Simulation summary

rev-vdW-DF2//r²SCAN+rVV10 run on monolayer MoS2, after adsorbing 2.9 H per nm², reaction H(g) → H(surface), 1.40 nm² cell (remark: not checked against measurements; a rebuilt layer, which a real surface needn't reach) finished: coverage-averaged reaction energy, 0 → this coverage = -1.35 eV
PBEsol on HSE06 geometries run on β-Ga2O3 [C2/m], Al on Ga's site next to Zn on Ga's site, charge 0, spin 1/2, on the Ga site with 4 O at a mean 1.84 Å and the Ga site with 6 O at a mean 2.00 Å, about C1 symmetry, nucleus: Ga with 4 O at 1.81 to 1.91 Å, 1.91 Å from the atom with the most spin (remark: the isotropic part lacks core polarization) finished: isotropic hyperfine parameter a(⁶⁹Ga) = -51.3 MHz, ⁶⁹Ga anisotropic hyperfine parameter b (A∥ = a + 2b) = -1.15 MHz
r²SCAN+rVV10 run on a rearranged form of bare monoclinic ZrO2(001), after replacing 2.8 O per nm² by 2 Cl each, 1.07 nm² cell (remark: a rebuilt layer, which a real surface needn't reach; from a provisional projection) finished: mean ICOHP of the intact Zr–O back bonds before modification, for surface Zr bonded to 2 Cl of the added atoms = -4.42 eV, ICOHP_avg,after of retained Zr–O back bonds for surface Zr coordinated by 2 added Cl = -4.60 eV
RPBE//r²SCAN+rVV10 run on bare GaAs(110) slab, etch step (*As)2(*AsF)GaF → the surface without it + GaF(g) (GaF leaving; once the site has reacted with 1 F2), in-plane cell area of 1.35 nm² (remark: not checked against measurements; it's only for a move to another site) finished: reaction energy to the adsorbed final state, before desorption = 0.96 eV
HSE06 run on wurtzite GaN [P63mc], Mn on Ga's site next to Sn on Ga's site, charge +1, spin 2, about C1 symmetry, nucleus: Ga with 4 N at 1.94 to 1.95 Å, 3.18 Å from the atom with the most spin (remark: the isotropic part lacks core polarization) finished: isotropic hyperfine parameter a(⁶⁹Ga) = 16.4 MHz, ⁶⁹Ga anisotropic hyperfine parameter b (A∥ = a + 2b) = 1.22 MHz
r2SCAN run on Ni2Al3 [P-3m1], K migration by the vacancy mechanism, on Ni's site, paired with a vacancy of Ni (remark: not checked against measurements; an upper bound; activation energies built on it missed their lab check) finished: activation energy for migration within the (001) plane = 3.50 eV, upper bound on the migration barrier for three-dimensional diffusion = 4.19 eV, highest saddle-point energy for solute jumps, relative to the most stable solute–vacancy pair = 2.96 eV
HSE06 run on diamond cubic Si [Fd-3m], interstitial Ti, charge 0, spin 1, about C3v symmetry, nucleus: Si with 4 Si at 2.35 to 2.36 Å, 4.52 Å from the atom with the most spin, mean of 3 alike (remark: the ground state is unsure; the isotropic part lacks core polarization) finished: ²⁹Si isotropic hyperfine coupling constant = 10.8 MHz, axial component b of the ²⁹Si hyperfine tensor (A∥ = a + 2b) = -0.17 MHz
PBEsol on HSE06 geometries run on monoclinic hafnium oxide, Sc_Hf-Ta_Hf associate, charge +1, spin 1/2, about C1 symmetry, nucleus: Ta with 7 O at 1.94 to 2.23 Å, part of the defect, 5.35 Å from the atom with the most spin finished: spin density integrated over the atom's Voronoi cell = 0.000 electrons
PBEsol on r²SCAN+rVV10 geometries run on substrate-free Hf0.5Zr0.5O2 film 6 cation layers thick, cut parallel to the (100) plane of the antipolar Pbca crystal, 2 peroxo-type O adatom(s) per 27 Å² surface cell on each side, layer-by-layer Hf/Zr ordering, indices of the 10.0 × 5.2 × 5.1 Å bulk cell (remark: not checked against measurements) finished: surface energy σ (mean of both faces, relative to the crystal and free O2 at 0 K) = 1.88 J m⁻², ΔE vs. bulk m-phase (P21/c) and free O2 at 0 K = 558.6 meV per cation, energy of the parent bulk crystal relative to the bulk monoclinic (P21/c) phase = 40.9 meV per cation, magnitude of the vacuum-level step across the film = 0.01 eV
r²SCAN on r²SCAN+rVV10 geometries run on bare Cu(111) slab, C atom (bonded to 2 H, N and C) of intact adsorbed HNEtMe, surface coverage 1.14 nm⁻² (remark: the hole is probably overscreened in this small cell) finished: final-state partial charge on C from Bader analysis, including the charge of the core hole = -0.78 e, adsorbate's uptake of Bader electrons in response to core ionisation (overstates the charge transfer) = 0.37
ωB97M-V/C-PCM//B3LYP-D4 run on the aqueous oxidation of the Ge-H bond of GeH2(SiH3)-H (a cluster model of SiGe) by H2O2 with HF, 3 further explicit waters, etchant at 1 mol/L, its parts already together, one-step oxidation (remark: this method missed its lab check; B3LYP-D4 and ωB97M-V disagree, so the saddle may be misplaced; probably too high, as this functional overestimates saddles with a long O-O bond; ωB97M-V's barriers for Ge and SiGe are far above those from measured etch rates) finished: maximum Gibbs energy rise from the reactants or any minimum to a later transition state at 25 °C = 161.2 kJ/mol, base-10 logarithm of the per-bond Eyring rate in s⁻¹ at 25 °C and a pre-associated etchant concentration of 1 mol L⁻¹ = -15.4
HSE06 run on wurtzite AlN [P63mc], Y on Al's site next to Y on Al's site, charge -1, spin 1/2, about Cs symmetry, nucleus: Al with 4 N at 1.87 to 1.90 Å, 5.33 Å from the atom with the most spin finished: ²⁷Al CQ = 2.41 MHz, quadrupole asymmetry parameter = 0.58, spin density integrated over the atom's Voronoi cell = 0.009 electrons, PAW-sphere s spin population of the atom = 0.003 electrons, local p-channel spin population (PAW-sphere projection) = 0.003 electrons, atomic d spin population ρd (PAW sphere) = 0.001 electrons
HSE06 on r²SCAN geometries run on amorphous gallium zinc oxide with an atomic Ga:Zn ratio of 1:1, O atom (bonded to 4 Zn; 3.11 Å from the defect) at an O vacancy with one H 2.8 Å away (charge -1; as H on metal; the missing O was bonded to 2 Ga and 1 Zn; the metals nearest to the vacant site are Ga at 1.5 Å, Zn at 1.9 Å, Ga at 2.1 Å, Zn at 3.3 Å and Ga at 3.4 Å) (remark: such values missed their lab check; a learned potential made the glass; metals trap two of the electrons) finished: ¹⁷O NMR quadrupolar coupling parameter C_Q = -2.05 MHz
LAK on r²SCAN geometries run on InGaZnO4 quenched into the amorphous state at 3 K ps⁻¹, Ga atom (bonded to 4 O; to 5 O without the defect; 2.46 Å from the defect) at an O vacancy holding one H (charge -1; as H on metal; the missing O was bonded to 2 Ga and 2 Zn; nearest metals Ga at 1.6 Å, Zn at 1.7 Å, Zn at 2.0 Å, Ga at 2.5 Å and Zn at 3.4 Å) (remark: such values missed their lab check; a learned potential made the glass; it may ionize in a larger cell; metals trap two of the electrons, and in HSE06 such forms are almost never as stable as charge +1) finished: NQCC C_Q for Ga-71 = 18.0 MHz
r²SCAN+rVV10//rev-vdW-DF2 run on Mo((CH3)3CN)2Cl2 adsorbed on Mo(110) precovered with 11.4 H per nm², A = 1.75 nm² (remark: the same calculation in rev-vdW-DF2 missed its lab check on clean surfaces) finished: chemisorption or physisorption energy (negative if bound) = -4.81 eV
r2SCAN run on a-InGaZnO (In:Ga:Zn = 1:4:1), O atom (bonded to 1 In, 2 Ga and 1 Zn; to 2 Ga and 1 Zn without the defect; 3.25 Å from the defect) at interstitial H (charge +1; as a hydroxyl; nearest metals Ga at 2.4 Å, Zn at 2.5 Å, Ga at 3.1 Å, Ga at 3.2 Å and Ga at 3.3 Å) (remark: not checked against measurements; a learned potential made the glass; includes a lasting rearrangement of the glass; without the cell's charged background, about 0.2 eV higher per unit of positive charge; with the core hole its sign may differ) finished: initial-state O 1s core-level shift (CLS) from the mean O binding energy in the defect-free film = 0.31 eV, initial-state chemical shift of the O 1s XPS binding energy from the same atom's defect-free value = 0.27 eV
LAK ΔSCF on r²SCAN geometries run on amorphous In-Ga-Zn oxide (In:Ga:Zn = 3:2:1), O atom (neighbours Ga at 1.80 Å (which has 4 O), In at 2.04 Å (5 O), In at 2.13 Å (4 O); 2.54 Å from the defect) at interstitial H (charge -1; as H on metal; nearest metals Zn at 1.8 Å, In at 1.9 Å, Ga at 2.6 Å, Ga at 3.0 Å and In at 3.0 Å) (remark: not checked against measurements; a learned potential made the glass; usually not the lowest form at this charge; without the cell's charged background, about 0.2 eV higher per unit of positive charge) finished: oxygen 1s core-level binding energy minus its mean value in the film without defects = -0.12 eV
HSE06-D3(BJ)//r²SCAN+rVV10 run on α-cristobalite SiO2(101) with 4.9 ≡Si-OH per nm² (one OH per surface Si bearing it), etch step (*O)3SiF + HF(g) + HF(g) → (*O)2SiF2 + *OH + HF(g) (HF breaking the Si-O back bond, with a second HF as the proton's relay), cell area 1.63 nm² (remark: not checked against measurements) finished: pre-reaction coadsorption energy of both molecules, negative when bound = -1.22 eV, net reaction energy including product desorption, relative to the separated reactants = 0.23 eV, energy of the separated products relative to the separated reactants, at the most favourable site found = -0.32 eV, E(adsorbed products) − E(separated reactants) = -0.13 eV
LC-ωPBE-D3(BJ)/SMD//B3LYP-D4 run on attack by H2PO4⁻(aq) on the SiON model cluster Si(OSiH3)3-NHSiH3 with rupture of the Si–N bond, 3 added explicit waters, c(etchant) = 1 mol/L, along the associative path (remark: this method missed its lab check) finished: product-complex free energy at 25 °C, referenced to the free reactants = -11.8 kJ/mol
PBEsol run on rutile TiO2 with 1 Zn for Ti and 2 Sb for Ti in 16 formula units, lowest arrangement found, stress-free, space group P1, the ideal rutile cell's axes a ≤ b (remark: the same calculation in PBEsol on the r2SCAN+rVV10 structure missed its lab check; the rutile cell can't hold a distortion that may lower it) finished: high-frequency dielectric constant along a = 6.49, optical dielectric constant along the b axis = 6.46, ε∞ (E ∥ c) = 7.73
RPBE//r²SCAN+rVV10 run on clean Al0.25Ga0.75N(0001) with N adatoms, reaction 2 N (adatoms) → N2(g) (desorption of a group V dimer) at two adatoms in neighbouring hollows (bare N and bare N), not counting the cost of moving one adatom there from the 2×2 pattern, 1.04 nm² cell (remark: not checked against measurements; a higher saddle may lie on the way; a spin crossing wasn't calculated; its electronic state is in doubt; one random arrangement of the alloy) finished: activation energy Ea = 2.26 eV
HISS run on P on Si's site with added H near the interface of SiO2 on Si0.75Ge0.25(001) strained to Si, 3.5 Å into the Si0.75Ge0.25 from interface 1 (remark: one site in one model; the passivant doesn't stay bonded at the defect; not checked against measurements) finished: H binding energy Eb (free-atom reference, EF at the Si0.75Ge0.25 VBM, positive = bound) = 1.14 eV, E_bind(H) (isolated-atom reference, exothermic positive, EF at midgap of Si0.75Ge0.25) = 1.34 eV, hydrogen binding energy referenced to the isolated atom in the n-type limit (Fermi energy at the CBM of Si0.75Ge0.25, positive if favorable) = 1.93 eV
B2GP-PLYP-D3(BJ)//ωB97X-D3(BJ) run on gas-phase dissociative electron attachment e⁻ + SbCl2(NEtMe) → SbCl2 + NEtMe⁻ (remark: not checked against measurements) finished: thermodynamic threshold (T = 0 K) = 1.86 eV
r2SCAN run on alpha-Al2O3 [R-3c], C on O's site next to Si on Al's site, charge +1, C1 symmetry, atom: the defect's C, with 1 Si and 3 Al as neighbours finished: single-atom spring constant k_max along the stiffest direction with all other atoms clamped = 31.6 eV/Å², on-site IFC (intermediate axis, other atoms fixed) = 15.3 eV/Å², on-site IFC (softest axis, other atoms fixed) = 8.80 eV/Å²
r²SCAN+rVV10 run on single Sb adatom on bare CoSi2(111), ending in a Si-Co-Si trilayer finished: shortest distance to an Co atom at the transition state of the lowest-barrier hop = 2.57 Å, adatom height at the transition state of the easiest hop, relative to the clean surface's outermost atom = 1.76 Å, Bader charge at the transition state of the lowest-barrier hop = 0.19 e, size of the adatom's Hirshfeld spin moment at the activated state of the easiest hop = 0.00 Bohr magnetons
r²SCAN+rVV10 run on Hf(NMe2)4 adsorbed on bare rutile GeO2(110), molecular adsorbate, areal density 0.93 nm⁻² (remark: at best metastable, as a reacted form is lower in r2SCAN+rVV10) finished: total Bader charge summed over the adsorbate atoms, net of nuclear charge = 0.64 e, vacuum-level change caused by the adsorbate = -1.40 eV
PBEsol run on isolated Pt adatom at the B-type step (triangular microfacet) on Ti(0001) (remark: the same calculation in r2SCAN+rVV10 missed its lab check on metal adatoms) finished: ΔE_ads at the bottom of the step, from the free atom (negative for exothermic adsorption) = -8.200 eV
r2SCAN run on HfSiO4 [I41/amd], Ti on Hf's site next to a vacancy of Hf, charge 0 finished: Bader effective charge of an individual O atom at a distance of 1.2 Å from the defect center = -1.34 e, Bader effective charge of an individual O atom at a distance of 1.9 Å from the defect center = -0.77 e, mean Bader charge on the 3 O atoms in the lower-valued of 2 groups at 2.6 Å from the defect centre = -1.45 e, net Bader charge of one oxygen atom located 2.6 Å from the center of the defect, for the higher-valued of 2 kinds of site there = -0.79 e, Bader effective charge of an individual O atom at a distance of 2.8 Å from the defect center = -1.43 e, Bader effective charge of an individual O atom at a distance of 2.9 Å from the defect center = -0.84 e
r²SCAN+rVV10 run on β-Si3N4(0001) with 6.0 OH and 6.0 NH per nm², band of the bend of NH bonded to two Si (mixed with the antisymmetric Si-N stretch of NH bonded to two Si; one mode per cell) at the reacting site after the step O-H* + SiMe3(NMe2) → O-SiMe3* + HNMe2, 1.5 nm² cell (remark: not checked against measurements; the product may have lower forms) finished: absolute IR intensity A per cell (E-field perpendicular to the surface) = 17 km/mol
TASK on r²SCAN geometries run on Ia-3 In2O3 containing 1.9×10²¹ S atoms/cm³ in place of 4.17% of the O atoms, periodic charge-neutral doping, pristine r2SCAN lattice constants, SOC not included (remark: the same calculation in HSE06 missed its lab check; other states lie between the host-like edges) finished: computed Eg(doped) − Eg(undoped), taken between host-like band edges = 0.150 eV
rev-vdW-DF2//r²SCAN+rVV10 run on (-111)-oriented HfF4 surface, reaction Hf(CH3)* + 3 F* → Hf vacancy + HfF3(CH3)(g) at a top Hf atom (originally bonded to 6 F), cell area 1.78 nm² (remark: not checked against measurements) finished: energy required for desorption of the etch product = 2.20 eV
LDA on r²SCAN+rVV10 geometries run on orthorhombic (Pca2_1) Hf0.5Zr0.5O2(001) ferroelectric capacitor with Mo(110) electrodes at zero bias, 8 ML (cation planes), ordered, bcc Mo strained in-plane to the film, sharp interfaces, single domain, cubic-fluorite reference for P, top-interface terminal cations all swapped for V with 1/2 extra O each, P away from the top interface (remark: the same calculation in HSE06 missed its lab check; sensitive to spin) finished: electron Schottky barrier height with polarization pointing away from the interface = 1.89 eV, conduction-band offset from the electrode Fermi level (P toward the interface) = 1.16 eV, EF − EV at the interface that the polarisation points away from = 2.11 eV, hole Schottky barrier height with polarization pointing toward the interface = 2.84 eV